{"formula": "HfO2:Ce in the polar orthorhombic phase at 12.5% cation substitution, the dopants filling adjacent (100) cation planes in turn", "case": "stress-free, Hf28Ce4O64 cell", "xc": "HSE06", "⟨ε^S⟩, static relative permittivity": 23.3, "εa at fixed strain (static, long axis)": 20.1, "static dielectric constant along b at fixed strain": 24.8, "εc at fixed strain (static, polar axis)": 25.0}
{"formula": "third transition state in the aqueous cleavage of the Si-O bond of Si(CH=CH2)(OH)2-OSiH3 (a cluster model of a low-k film or a silane's monolayer) by HF", "case": "3 further explicit waters, etchant at 1 mol/L, associative path; at this point: Si-O breaks", "xc": "B3LYP-D4/C-PCM", "Si–O distance to the leaving group [angstrom]": 2.179, "imaginary frequency (absolute value) [cm^-1]": 56}
{"formula": "gaseous Sr(OH)", "case": "name: hydroxostrontium", "xc": "binary-encounter-Bethe (BEB) theory on Hartree-Fock orbitals with an ωB97M-V threshold", "remark": "not checked against measurements", "Maxwellian electron-impact ionization rate coefficient at Te = 2 eV [m³/s]": 5.5e-15, "Maxwellian electron-impact ionization rate coefficient at Te = 3 eV [m³/s]": 1.6e-14, "Maxwellian electron-impact ionization rate coefficient at Te = 5 eV [m³/s]": 4.4e-14, "Maxwellian electron-impact ionization rate coefficient at Te = 10 eV [m³/s]": 1.1e-13}
{"formula": "transition structure for formation of NbHBr4 and AlH2Br via gas-phase ligand exchange of NbBr5 with AlH3", "case": "singlet path, step 2 of 2", "xc": "ωB97X-D3(BJ)", "imaginary frequency ν‡ (absolute value) [cm^-1]": 149, "niobium–aluminum interatomic distance for the additional bond joining the reactants [angstrom]": 3.16, "Mayer bond order of the extra niobium–aluminum bond connecting the two reactant fragments": 0.23, "bromine–aluminum interatomic distance for the additional bond joining the reactants [angstrom]": 2.87, "Mayer bond order of the extra bromine–aluminum bond connecting the two reactant fragments": 0.22, "total Hirshfeld charge of the reactant 1 fragment [e]": 0.09}
{"formula": "Cl-loss channel forming SiF3⁻ in DEA to gaseous SiF3Cl", "xc": "CCSD(T)//ωB97X-D3(BJ)", "remark": "not checked against measurements", "thermodynamic threshold (T = 0 K) [eV]": 2.67}
{"formula": "Nb5Pd4P4", "sg": "I4/m", "case": "r2SCAN structure", "xc": "r2SCAN", "vF (Fermi-surface average) [×10⁵ m/s]": 3.29}
{"formula": "surface reaction Mo(NH)Cl(ads) → MoNCl(ads) + H(ads) on the Mo/N-terminated (001) plane of β-Mo2N", "xc": "optB88-vdW//rev-vdW-DF2", "remark": "this method puts whole depositions too far uphill", "ΔE_rxn (species adsorbed separately) [eV]": 0.08}
{"formula": "Si", "case": "Nb_i, charge +1, spin 1, about C3v symmetry, nucleus: Nb with 10 Si at 2.44 to 2.81 Å, part of the defect and with the most spin", "xc": "DD-PBE0 on HSE06 geometries", "remark": "not checked against measurements; sensitive to the k-mesh", "CQ(⁹³Nb) [MHz]": 21.4}
{"formula": "AlI* → Al* + I* on Al-terminated Al3Ta(110)", "xc": "optB88-vdW//rev-vdW-DF2", "remark": "the same calculation in rev-vdW-DF2 missed its lab check; the surface itself rearranges; the saddle has no imaginary mode on a rigid slab", "forward activation barrier from the adsorbed reactant [eV]": 0.13}
{"formula": "clean (0001) facet of Ru", "case": "reaction Ru(chd)(CO)3 → Ru(chd)(CO)3* (between the inhibitors; Ru(chd)(CO)3 = tricarbonyl(1,3-cyclohexadiene)ruthenium) at a full inhibitor layer of butanal (bound by butanal → C4H7O* + ½ H2; 3.8 per nm²), less one molecule per cell,, 1.57 nm² cell, gas at 10 Pa", "xc": "transition-state theory on rev-vdW-DF2//r2SCAN+rVV10", "remark": "not checked against measurements; from a constrained structure, not a true saddle; the inhibitors move aside, over an unknown barrier; the top may be a constrained point on the way into the layer; with estimated vibrations", "base-10 logarithm of the per-site net rate in s⁻¹ at 150 °C, assuming no competing reactions": -5.6, "base-10 logarithm of the per-site net rate in s⁻¹ at 250 °C, assuming no competing reactions": -5.2, "base-10 logarithm of the per-site net rate in s⁻¹ at 350 °C, assuming no competing reactions": -4.9}
{"formula": "gas-phase dissociation HfCl2(NMe2) → HfCl(NMe2) + Cl", "xc": "PBE0-D3(BJ)//ωB97X-D3(BJ)", "remark": "not checked against measurements; the spin-orbit correction may lower a closed shell slightly too much", "bond dissociation energy at 0 K [eV]": 5.35}
{"formula": "pair of neutral V and Ge atoms in vacuum", "case": "lowest electronic state found, head-on collision, by centre-of-mass energy", "xc": "scalar-relativistic r2SCAN", "remark": "not checked against measurements; r2SCAN's free V atom has a configuration that isn't the lowest in CCSD(T)", "minimum interatomic separation R_min in a collision at 1 eV [angstrom]": 1.762, "minimum interatomic separation R_min in a collision at 3 eV [angstrom]": 1.665, "minimum interatomic separation R_min in a collision at 10 eV [angstrom]": 1.482, "minimum interatomic separation R_min in a collision at 30 eV [angstrom]": 1.259, "minimum interatomic separation R_min in a collision at 100 eV [angstrom]": 1.000}
{"formula": "vacuum-separated ZrO2 (001) slab containing 6 cation planes and constructed from the non-centrosymmetric orthorhombic structure (space group Pca2_1)", "case": "polar axis c, 1×2 cell, with 2 × (OH⁻ added on the positive face and H⁺ added on the negative face), doped with 1 Sr for Zr and 1 O vacancy per 53 Å² cell, dopants in the middle layers", "xc": "LDA on r2SCAN+rVV10 geometries", "remark": "not checked against measurements", "solution energy relative to rock-salt SrO and monoclinic ZrO2 [eV per Sr]": 0.018}
{"formula": "tantalum nitride (Ta2N)", "sg": "#164", "case": "B randomly substituted for N, 3.0 per 100 lattice sites, or 9% of the N sites, atoms at rest, averaged over directions", "xc": "LDA + Kubo-Greenwood on PBEsol geometries", "remark": "not checked against measurements; the extrapolation to zero broadening is over 20% unsure", "residual electrical resistivity [μΩ-cm]": 8.2, "residual resistivity per unit defect concentration [μΩ cm per % of sites]": 2.7}
{"formula": "dissociative electron ionisation of an isolated NHF2 molecule giving neutral NF2, H⁺ and 2 outgoing electrons", "xc": "r2SCAN-D4//ωB97X-D3(BJ)", "remark": "not checked against measurements", "thermodynamic threshold (T = 0 K) [eV]": 16.45}
{"formula": "OH-terminated α-quartz SiO2(0001) with 9.7 geminal OH groups per nm²", "case": "ordered monolayer of the aminosilane C6H17NSi (O-H* + R-SiMe2(NMe2) → O-SiMe2R* + HNMe2, R = ethyl), 3.25 molecules per nm², 2 per cell", "xc": "rev-vdW-DF2", "remark": "this kind of calculation missed its lab check", "d_SAM (top uncoated-surface atom to top adsorbate atom, excl. H) [angstrom]": 4.1}
{"formula": "rutile GeO2", "sg": "P42/mnm", "case": "interstitial Zn, in the growth that favours it most, with chemical potentials relative to the elements of -0.7 eV for Zn", "xc": "r2SCAN with HSE06 band edges", "remark": "a lower state may be missing; not checked against measurements", "ΔEf(q = +2) with the Fermi energy at the VBM [eV]": -1.56, "formation energy with the Fermi level at midgap [eV]": 2.19}
{"formula": "a-MoO3 with 4.1 OH/nm² (Mo native oxide model)", "case": "reaction BuSH → SBu* + H* (by S-H scission; BuSH = butanethiol), 1.46 nm² cell", "xc": "HSE06-D3(BJ)//r2SCAN+rVV10", "remark": "r2SCAN+rVV10 missed its lab check on barriers; from a constrained structure, not a true saddle; one patch of a glass that a learned potential made", "reaction barrier from the adsorbed state [eV]": 1.29, "ΔE‡ relative to the separated reactants [eV]": 0.46}
{"formula": "Ir", "sg": "#225", "case": "free-standing [111] nanowire (d = 0.44 nm), 7 atoms per repeat", "xc": "RPBE on rescaled r2SCAN geometries", "remark": "this method missed its lab check on elements' work functions; counted from a Fermi level inside its gap", "workfunction ϕ [eV]": 4.76}
{"formula": "bare W(110)", "case": "reaction RuCpEt(CO)2 → C9H9O2Ru* + H* (by C-H scission; RuCpEt(CO)2 = dicarbonyl(cyclopentadienyl)(ethyl)ruthenium), 1.13 nm² cell", "xc": "rev-vdW-DF2//r2SCAN+rVV10", "remark": "r2SCAN+rVV10 missed its lab check on barriers", "reaction barrier from the adsorbed state [eV]": 0.17, "ΔE‡ relative to the separated reactants [eV]": -3.73}
{"formula": "SiI4 adsorbate on the Si termination of TiSi(210) (axis convention b < c < a)", "xc": "rev-vdW-DF2", "remark": "an adsorbate has partly split; some starts fell apart, so it may be short-lived", "minimum bond length from adsorbed-species iodine to surface titanium [angstrom]": 2.80, "shortest Si-Si bond length at the adsorbate/surface interface [angstrom]": 2.42, "minimum bond length from adsorbed-species iodine to surface silicon [angstrom]": 3.12, "longest I-Si bond length in the adsorbate [angstrom]": 3.03}
{"formula": "aluminum antimonide (AlSb)", "case": "B_Sb, charge -2, no free-carrier scattering, 1e20 defects/cm³", "xc": "PBEsol (partly with r2SCAN force constants) + T-matrix and Boltzmann transport", "remark": "the same calculation in r2SCAN missed its lab check on dopants that give free carriers; the defect's scattering is probably a little low", "κL (300 K, defect IFC perturbation only) [W/mK]": 28.2}
{"formula": "InGaZnO4 with an amorphous structure", "case": "O atom (of a hydroxyl; neighbours Ga at 1.97 Å (which has 5 O), Ga at 2.09 Å (5 O), Zn at 2.35 Å (5 O); H at 0.971 Å; 0.97 Å from the defect) at interstitial H (charge -1; as a hydroxyl; nearest metals Ga at 2.5 Å, Ga at 2.5 Å, Ga at 2.8 Å, Ga at 2.9 Å and In at 3.0 Å)", "xc": "HSE06 ΔSCF on r2SCAN geometries", "remark": "a learned potential made the glass; metals trap two of the electrons, and in HSE06 such forms are almost never as stable as charge +1; includes a lasting rearrangement of the glass; without the cell's charged background, about 0.2 eV higher per unit of positive charge", "O 1s XPS binding energy shift vs. the mean over O atoms in the defect-free film [eV]": 1.18}
{"formula": "Ti2GaC MAX phase", "sg": "P63/mmc", "case": "r2SCAN structure", "xc": "LAK", "vF (Fermi-surface average) [×10⁵ m/s]": 5.38}